DFT results

Al at the (10-11)[1-210] symmetric tilt grain boundary in hcp Ru, one solute atom per 0.66 nm² / RPBE (remark: the same calculation in r2SCAN missed its lab check) / segregation energy at the most stable site, relative to a substitutional site in bulk Ru (negative = favorable segregation) -0.46 eV